## PdInSn (space group Cmce), (110) surface
DFT (r2SCAN) results
workfunction: 4.5 eV

## CaAs (space group No. 189)
r2SCANh results
calculated energy gap: 0.5 eV

## niobium digermanide (space group No. 63)
DFT (r2SCAN) results
ρ: 7.87 g/cc
decomposition energy ΔE_d (compound minus competing phases): 148 meV atom⁻¹
cohesive energy (E_coh): 4.91 eV per atom
density of states at the Fermi energy: 0.51 per eV per atom
observed: NbGe2 (CrSi2 type, P6222): density = 8.295 g/cm³ (X-ray density)

## MgSe (space group Pm-3n)
DFT (r2SCAN) results
ρ: 2.66 g/cc
decomposition energy ΔE_d (compound minus competing phases): 106 meV atom⁻¹
cohesive energy (E_coh): 3.49 eV per atom
observed: MgSe (cubic): density = 4.2 g/cm³; MgSe (phase not stated): cohesive energy = 662 kJ/mol (heats of formation)

## ReAl2 (space group Immm)
DFT (r2SCAN) results
ρ: 9.30 g/cc
decomposition energy ΔE_d (compound minus competing phases): 78 meV atom⁻¹
cohesive energy (E_coh): 5.16 eV per atom
density of states at the Fermi energy: 0.64 per eV per atom

## ZnGe8N10 (space group R-3)
DFT (r2SCAN) results
bulk modulus K: 40 GPa

## AsPO5 (space group No. 15), (110) surface plane
r2SCAN+rVV10 results
ionisation energy: 9.6 eV

## SrGeO2(OH)2 (space group No. 43)
hybrid DFT (HSE06) results
calculated energy gap: 5.7 eV

## Li2H4SeO6 (space group No. 12)
r2SCAN+D4 results
total magnetic moment per atom: 0.0 μB per atom

## Hf3AlC (space group No. 221)
DFT (r2SCAN) results
shear elastic modulus: 80 GPa
E-modulus: 206 GPa

## La3YO6 (space group No. 148)
hybrid DFT (HSE06) results
calculated energy gap: 5.4 eV

## Na8SnO6 (space group No. 148)
DFT (r2SCAN) results
shear elastic modulus: 33 GPa
E-modulus: 87 GPa